[r²SCAN] Au1 Mn1 Se2 [R-3m]: nearest neighbours (Au–Se) = 2.41 Å, nearest neighbours (Mn–Se) = 2.57 Å
[r²SCAN] CaAgZn5 [Pnma]: field gradient Vzz (Ca) = 0.65 ×10²¹ V/m², field gradient's asymmetry (Ca) = 0.40, quadrupole coupling size (Ca) = 0.639 MHz, highest NQR line (Ca) = 0.135 MHz, field gradient Vzz (Ag) = -3.16 ×10²¹ V/m², field gradient's asymmetry (Ag) = 0.60
[r²SCAN] Rh6 Si1 Zn5 [Immm]: nearest neighbours (Rh–Si) = 2.48 Å, nearest neighbours (Rh–Zn) = 2.54 Å
[r²SCAN] B2 La1 Ru2 [Fddd]: permittivity at 633 nm (ε1) = 11, permittivity at 633 nm (ε2) = 22
[r²SCAN shifted to the HSE06 gap] Ba2 N3 P1 [Cmcm]: theoretical onset above band gap = 0.26 eV, onset of direct absorption at 10 per μm = 3.46 eV, direct absorption at 589 nm = 0.00 per μm, efficiency of an ideal solar cell 0.5 μm thick by direct absorption = 6.4 %
[r²SCAN+rVV10] Nb2 Se9 [C2/c]: density = 5.22 g/cm³
[r²SCAN] Ge5 Si2 Y4 [P2/m]: plasma frequency = 3.64 eV, rms Fermi velocity = 6.19 ×10⁵ m/s, resistivity times mean free path = 24.6 ×10⁻¹⁶ Ω m², lowest plasma frequency = 2.78 eV, highest plasma frequency = 4.56 eV, resistivity times mean free path along best axis = 16.7 ×10⁻¹⁶ Ω m²
[r²SCAN+U] O9 Ti2 V4 [P-3c1]: electron mass (in the ab plane) = 32 m_e, electron mass (along c) = 3.9 m_e
[r²SCAN+rVV10] K4Re2OCl10 [I4/mmm]: quadrupole coupling size (O) = 2.55 MHz, highest NQR line (O) = 0.764 MHz
[r²SCAN] Dy12Mn5C15 [P-62m]: plasma frequency = 1.50 eV, rms Fermi velocity = 1.98 ×10⁵ m/s, resistivity times mean free path = 47.4 ×10⁻¹⁶ Ω m², lowest plasma frequency = 1.30 eV, highest plasma frequency = 1.85 eV, resistivity times mean free path along best axis = 29.6 ×10⁻¹⁶ Ω m²
[r²SCAN] Al2 La4 S1 [C2/m]: formation energy = -0.9 eV/atom
[r²SCAN+rVV10] Ba2CaPd3Bi4 [P-4m2]: reflectance (450 nm) = 39 %, reflectance (550 nm) = 33 %, reflectance (633 nm) = 35 %, reflectance (650 nm) = 35 %